Computed values

When unstrained Ag3Sn (Pmmn) is measured, the band gap is 0 eV (a metal, no gap).
Q: What does r²SCAN+rVV10 give for orthorhombic Ag$_3$Sn (-0.8% axial strain in the [001] direction)?
A: The calculated energy band gap is 0.00 eV.